DFT results

A two-dimensional structure of Ge2Si in I4/mmm, no. 139 (2-layer) was studied in DFT (LDA) (remark: doubtful), where its density of states within about 0.2 eV of the Fermi level equals 0.363 states/eV per atom.
A two-dimensional structure of TiSnS2Se2 in P2/m, no. 10 (1-layer-thick film) was studied in PBE+D3(BJ), where its density of states within about 0.2 eV of the Fermi level equals 0.207 states/eV per atom.
AuAg3 in P6_3/mmc, no. 194 was studied in DFT (LDA), where its density of states within about 0.2 eV of the Fermi level equals 0.296 states/eV per atom.
Within DFT (LDA), the (10-10) surface plane of Hf2CN in R-3m, no. 166 (4.6 Å thick film) is found to have a density of states within about 0.2 eV of the Fermi level of 0.521 states/eV per atom.
Within rev-vdW-DF2, SnGe in P63mc (remark: doubtful) is found to have a density of states within about 0.2 eV of the Fermi level of 0.042 states/eV per atom.
A two-dimensional structure of MoReS4 in C2/m, no. 12 (2-layer) was studied in DFT-r2SCAN, where its density of states within about 0.2 eV of the Fermi level equals 0.434 states/eV per atom.
The (110) surface plane of Co3Pd in Pmmm, no. 47 (4.1 Å thick film) was studied in DFT-PBE, where its density of states within about 0.2 eV of the Fermi level equals 1.055 states/eV per atom, its spin polarisation near the Fermi level equals -72.80 % and its largest spin moment on one atom equals 1.864 μB.
Within DFT-PBEsol, the (10-10) surface plane of VMoO2 in P-3m1, no. 164 (9.5 Å thick film) (remark: doubtful: the cells may differ in a second way, such as a distortion that only some of them made, so their differences needn't come from the stated change) is found to have a density of states within about 0.2 eV of the Fermi level of 0.451 states/eV per atom.
Within DFT-PBEsol, a (110)-cut slab of AgSc (approximately 7 Å thick, with La on the outermost Sc sites) is found to have a density of states within about 0.2 eV of the Fermi level of 1.204 states/eV per atom.
The (10-10) surface plane of ZrN in P6_3/mmc, no. 194 (10.9 Å thick film) was studied in LDA (VWN), where its density of states within about 0.2 eV of the Fermi level equals 0.392 states/eV per atom.
The (11-20) surface plane of RhCo in R-3m, no. 166 (5.2 Å thick film) was studied in DFT-PBEsol, where its density of states within about 0.2 eV of the Fermi level equals 1.305 states/eV per atom, its spin polarisation near the Fermi level equals -34.47 % and its largest spin moment on one atom equals 2.075 μB.
Within DFT-PBEsol, a (110)-cut slab of PdAu (parent-cubic {100} orientation, with a thickness of about 10 Å) (remark: doubtful) is found to have a density of states within about 0.2 eV of the Fermi level of 0.856 states/eV per atom.
A sheet of 3R-TaS2 in R3m (2 layers) was studied in PBE+rVV10L, where its density of states within about 0.2 eV of the Fermi level equals 0.745 states/eV per atom.
The (11-20) surface of LaY in P3m1 (3.7 Å film) was studied in DFT-r2SCAN (remark: doubtful: this method may have relaxed the cell to another structure than the given one), where its density of states within about 0.2 eV of the Fermi level equals 2.712 states/eV per atom.
Within r²SCAN+rVV10, a (001)-cut slab of AuNiSn (ca. 12 Å thick) is found to have a density of states within about 0.2 eV of the Fermi level of 0.650 states/eV per atom.
Within RPBE, the (001) surface of rock-salt TiN in Fm-3m (12.7 Å film) is found to have a density of states within about 0.2 eV of the Fermi level of 0.372 states/eV per atom.
The (010) surface plane of ordered PdSi0.5Ge0.5 in Pmc2_1, no. 26 (18.5 Å thick film) was studied in DFT-PBEsol, where its density of states within about 0.2 eV of the Fermi level equals 0.387 states/eV per atom.
The (11-20) surface plane of WC-type TaC (7.6 Å thick film) was studied in DFT-PBEsol (remark: doubtful), where its density of states within about 0.2 eV of the Fermi level equals 0.332 states/eV per atom.
Within DFT-r2SCAN, Pd2AgSn2 in P3m1, no. 156 is found to have a density of states within about 0.2 eV of the Fermi level of 0.292 states/eV per atom.
CuPt-ordered InAs0.5Sb0.5 was studied in vdW-DF-C09 (remark: doubtful), where its density of states within about 0.2 eV of the Fermi level equals 0.023 states/eV per atom.
The (110) surface plane of Cr2In in I4/mmm, no. 139 (8.5 Å thick film) was studied in DFT (LDA), where its density of states within about 0.2 eV of the Fermi level equals 0.744 states/eV per atom.
A (110)-cut slab of Li2GaPTe (film thickness ~10 Å, plane indexed on the ordered lattice, Cu replacing the outermost Li atoms) was studied in DFT-PBEsol (remark: doubtful), where its density of states within about 0.2 eV of the Fermi level equals 0.326 states/eV per atom.
Heusler TiRu2Al in Fm-3m, no. 225 was studied in DFT-r2SCAN, where its density of states within about 0.2 eV of the Fermi level equals 0.846 states/eV per atom and its mean Fermi velocity equals 3.507 10⁵ m/s.
The (10-10) surface of HfSi in P63/mmc (12.9 Å film) was studied in DFT-PBEsol, where its density of states within about 0.2 eV of the Fermi level equals 0.273 states/eV per atom.